First-principles data

Crystal & Symmetry & Case & Theory & Remark & Result \\
\hline
C3 Hf3 Na1 Se2 Ta1(0001) & R3m & - & the study of adsorption in HSE06+D4 (starting from r2SCAN's structures) & on one of two sides that nearly tie & ΔE$_{ads}$ of O (HSE06-D4) 1.85 eV \\
Ga1 Sc2 Te1(10-10) & P6$_3$/mmc & - & the study of adsorption in HSE06+D4 (starting from r2SCAN's structures) & - & ΔE$_{ads}$ of O (HSE06-D4) -2.09 eV \\
Zn2SnGeN4 & Pmn21 & (010) surface & the study of adsorption in HSE06+D4 (starting from r2SCAN+rVV10's structures) & - & ΔE$_{ads}$ of O (HSE06-D4) 2.61 eV; ΔE$_{ads}$ of S (HSE06-D4) 0.10 eV; HSE06+D4 adsorption energy difference (O minus S) 2.51 eV \\
Ag2 Cd1 Ge1 Se4(110) & I-4 & - & the study of adsorption in HSE06+D4 (starting from r2SCAN+rVV10's structures) & - & ΔE$_{ads}$ of O (HSE06-D4) 2.01 eV; ΔE$_{ads}$ of S (HSE06-D4) 0.37 eV; HSE06+D4 adsorption energy difference (O minus S) 1.65 eV \\
C4 Hg2 Sc2 Ta3(0001) & R-3m & - & the study of adsorption in HSE06+D4 (starting from r2SCAN's structures) & - & ΔE$_{ads}$ of O (HSE06-D4) 1.89 eV \\
Ti3Au3C2 & R-3m & (0001) surface & the study of adsorption in HSE06+D4 (starting from r2SCAN's structures) & on one of two sides that nearly tie & ΔE$_{ads}$ of O (HSE06-D4) 2.94 eV \\
Sc5SiSb4 & Cmcm & (010) surface & the study of adsorption in HSE06+D4 (starting from r2SCAN's structures) & on one of two sides that nearly tie & ΔE$_{ads}$ of O (HSE06-D4) -0.39 eV \\
defect chalcopyrite cadmium indium telluride(110) & - & - & the study of adsorption in HSE06+D4 (starting from r2SCAN+rVV10's structures) & - & ΔE$_{ads}$ of O (HSE06-D4) 1.60 eV; ΔE$_{ads}$ of S (HSE06-D4) 0.37 eV; HSE06+D4 adsorption energy difference (O minus S) 1.23 eV \\
ScSiSb & P4/nmm & (001) surface & the study of adsorption in HSE06+D4 (starting from r2SCAN's structures) & - & ΔE$_{ads}$ of O (HSE06-D4) -1.16 eV \\
mcconnellite (cuprous chromite) & - & (01-12) facet & the study of adsorption in HSE06+D4 (starting from r2SCAN's structures) & - & ΔE$_{ads}$ of O (HSE06-D4) 2.22 eV; E$_{ads}$ of CO (HSE06+D4) -0.68 eV; E$_{ads}$(O) − E$_{ads}$(CO) (HSE06+D4) 2.90 eV \\
chalcopyrite zinc silicon arsenide(110) & - & - & the study of adsorption in HSE06+D4 (starting from r2SCAN's structures) & - & ΔE$_{ads}$ of O (HSE06-D4) 0.20 eV; ΔE$_{ads}$ of S (HSE06-D4) -0.31 eV; HSE06+D4 adsorption energy difference (O minus S) 0.51 eV \\
Ag1 In1 Se4 Zn2(001) & I-42m & - & the study of adsorption in HSE06+D4 (starting from r2SCAN's structures) & - & ΔE$_{ads}$ of O (HSE06-D4) 2.40 eV; ΔE$_{ads}$ of S (HSE06-D4) 0.74 eV; HSE06+D4 adsorption energy difference (O minus S) 1.67 eV \\
monoclinic Ni$_4$B$_3$(11-1) & - & - & the study of adsorption in HSE06+D4 (starting from r2SCAN's structures) & - & ΔE$_{ads}$ of O (HSE06-D4) -0.46 eV; ΔE$_{ads}$ of N (HSE06-D4) -0.87 eV; HSE06+D4 adsorption energy difference (N minus O) -0.40 eV \\
La2 Pb5 Sn3(010) & Cmmm & - & the study of adsorption in HSE06+D4 (starting from r2SCAN's structures) & - & ΔE$_{ads}$ of O (HSE06-D4) 0.94 eV \\
Ge1 Sc2 Se1(001) & P4/nmm & - & the study of adsorption in HSE06+D4 (starting from r2SCAN's structures) & - & ΔE$_{ads}$ of O (HSE06-D4) 0.84 eV \\
C8 Cu1 Ge4 Se8 Ta16(0001) & R3m & - & the study of adsorption in HSE06+D4 (starting from r2SCAN's structures) & on one of two sides that nearly tie & ΔE$_{ads}$ of O (HSE06-D4) 2.80 eV \\
AgAuSe & C2/m & (11-1) surface & the study of adsorption in HSE06+D4 (starting from r2SCAN's structures) & - & ΔE$_{ads}$ of O (HSE06-D4) 2.51 eV; ΔE$_{ads}$ of S (HSE06-D4) 0.51 eV; HSE06+D4 adsorption energy difference (O minus S) 2.00 eV \\
Hf1 N5 Sc4(001) & I4/mmm & - & the study of adsorption in HSE06+D4 (starting from r2SCAN's structures) & - & ΔE$_{ads}$ of O (HSE06-D4) -0.01 eV \\
Cd2 In2 Te5(001) & C2 & - & the study of adsorption in HSE06+D4 (starting from r2SCAN+rVV10's structures) & - & ΔE$_{ads}$ of O (HSE06-D4) 2.12 eV; ΔE$_{ads}$ of S (HSE06-D4) 0.37 eV; HSE06+D4 adsorption energy difference (O minus S) 1.75 eV \\
cesium graphite(010) & Cmmm & - & the study of adsorption in HSE06+D4 (starting from r2SCAN's structures) & - & ΔE$_{ads}$ of O (HSE06-D4) 1.02 eV \\
Ge1 Si3(100) & I-42d & - & the study of adsorption in HSE06+D4 (starting from r2SCAN's structures) & - & ΔE$_{ads}$ of O (HSE06-D4) -1.36 eV; ΔE$_{ads}$ of S (HSE06-D4) -1.50 eV; HSE06+D4 adsorption energy difference (O minus S) 0.15 eV \\
Au1 Cu1(001) & I4$_1$/amd & - & the study of adsorption in HSE06+D4 (starting from r2SCAN's structures) & - & ΔE$_{ads}$ of O (HSE06-D4) 1.95 eV; E$_{ads}$ of OH (HSE06+D4) 0.47 eV; E$_{ads}$(O) − E$_{ads}$(OH) (HSE06+D4) 1.47 eV \\
In1 P2 Tl1(110) & I-42d & - & the study of adsorption in HSE06+D4 (starting from r2SCAN+rVV10's structures) & - & ΔE$_{ads}$ of O (HSE06-D4) 0.73 eV; ΔE$_{ads}$ of S (HSE06-D4) -0.35 eV; HSE06+D4 adsorption energy difference (O minus S) 1.08 eV \\
Ge1 In2 N4 Zn1(010) & Pna2$_1$ & - & the study of adsorption in HSE06+D4 (starting from r2SCAN's structures) & - & ΔE$_{ads}$ of O (HSE06-D4) 2.07 eV; ΔE$_{ads}$ of S (HSE06-D4) -0.60 eV; HSE06+D4 adsorption energy difference (O minus S) 2.67 eV \\
Al1 C4 N1 Si4(010) & Pmn2$_1$ & slab: large & the study of adsorption in HSE06+D4 (starting from r2SCAN's structures) & - & ΔE$_{ads}$ of O (HSE06-D4) 1.39 eV; ΔE$_{ads}$ of S (HSE06-D4) -0.38 eV; HSE06+D4 adsorption energy difference (O minus S) 1.77 eV \\
Ba2 C3(001) & C2/m & - & the study of adsorption in HSE06+D4 (starting from r2SCAN's structures) & - & ΔE$_{ads}$ of O (HSE06-D4) 0.01 eV; ΔE$_{ads}$ of S (HSE06-D4) -1.78 eV; HSE06+D4 adsorption energy difference (O minus S) 1.79 eV \\
Ag2HgGeSe4 & I-4 & (110) surface & the study of adsorption in HSE06+D4 (starting from r2SCAN+rVV10's structures) & - & ΔE$_{ads}$ of O (HSE06-D4) 2.07 eV; ΔE$_{ads}$ of S (HSE06-D4) 0.45 eV; HSE06+D4 adsorption energy difference (O minus S) 1.62 eV \\
CuFe2O4 & P4122 & (001) surface & the study of adsorption in HSE06+D4 (starting from r2SCAN's structures) & - & ΔE$_{ads}$ of O (HSE06-D4) 2.75 eV; E$_{ads}$ of OH (HSE06+D4) 0.57 eV; E$_{ads}$(O) − E$_{ads}$(OH) (HSE06+D4) 2.17 eV \\
C2 Cd4 V3(0001) & R-3m & - & the study of adsorption in HSE06+D4 (starting from r2SCAN's structures) & - & ΔE$_{ads}$ of O (HSE06-D4) 1.67 eV \\
Ag6 Al2 Ta1(001) & I4/mmm & slab: large & the study of adsorption in HSE06+D4 (starting from r2SCAN's structures) & - & ΔE$_{ads}$ of O (HSE06-D4) 1.34 eV \\
Ge1 Pb1 Sn1 Y1(010) & Cmcm & - & the study of adsorption in HSE06+D4 (starting from r2SCAN's structures) & - & ΔE$_{ads}$ of O (HSE06-D4) 1.35 eV \\
Al2 Hg2 Ni1 Pd2(010) & Cmmm & - & the study of adsorption in HSE06+D4 (starting from r2SCAN's structures) & - & ΔE$_{ads}$ of O (HSE06-D4) 2.45 eV \\